With RPBE on r²SCAN geometries, we obtain for Bi solute in V2N in P-31m (rich limits set by the pure elements or spontaneous vacancies, ignoring other compounds) (remark: the same calculation in r2SCAN missed its lab check; this route is in doubt) an equilibrium Ea for V-vacancy-assisted diffusion from the ground-state site, V-rich of 3.20 eV and an equilibrium Ea for V-vacancy-assisted diffusion from the ground-state site, N-rich of 1.93 eV.